Calculated properties

formula  case  method  remark  ionization energy [eV]
VS<sub>2</sub>  isolated sheet, biaxial in-plane strain ε = +2.4%  DFT (r2SCAN)  doubtful  5.80
ScBiTa<sub>2</sub>O<sub>4</sub>S<sub>4</sub>  isolated sheet  hybrid DFT (HSE06)  doubtful  6.00
Ga2SeS  sheet  DFT (PBE)  doubtful  6.13
P  isolated sheet, biaxial in-plane strain ε = -0.8%  DFT (PBE)  -  5.02
HfTiS<sub>2</sub>Se<sub>2</sub>  isolated sheet, biaxial in-plane strain ε = +0.8%  revTPSS  -  5.76
BiSbGa<sub>2</sub>Te<sub>6</sub>  isolated sheet, biaxial in-plane strain ε = +1.5%  DFT-LDA  doubtful  5.05
W<sub>2</sub>Te<sub>3</sub>S  isolated sheet  DFT-LDA  doubtful  4.70
HfSn2S5Se  sheet  HSE06@PBE  doubtful  6.87
WMoS<sub>4</sub>  isolated sheet, biaxial in-plane strain ε = +1.5%  DFT (r2SCAN)  -  5.93
Bi<sub>2</sub>GaSbTe<sub>6</sub>  isolated sheet  DFT (PBEsol)  -  5.13
SnO  isolated sheet  DFT-LDA  -  5.52
Sn3S4Se2  sheet  DFT (PBE)  doubtful  6.10
Hf<sub>6</sub>S<sub>10</sub>TeSe  isolated sheet, biaxial in-plane strain ε = +1%  hybrid DFT (HSE06)  -  6.28
MgO  isolated sheet  DFT (r2SCAN)  -  5.19
InGaSSe  sheet, +2% uniaxial strain along a shortest lattice vector  PBEsol+D3(BJ)  doubtful  5.71
W<sub>2</sub>Se<sub>3</sub>Te  isolated sheet, biaxial in-plane strain ε = +3.2%  hybrid DFT (HSE06)  doubtful  5.30